Computed values

1. CN adsorbed on Rh(111) precovered with 5.0 CH3C per nm², 1.01 nm² cell: rev-vdW-DF2 shortest bond from adsorbate C to surface Rh 2.09 Å, C-N bond length within the adsorbate 1.20 Å
2. CCCC on the Al/Rh-terminated (110) surface of RhAl: rev-vdW-DF2 shortest bond from adsorbate C to surface Rh 2.08 Å, shortest bond from adsorbate C to surface Al 2.13 Å, longest C-C bond length within the adsorbate 1.38 Å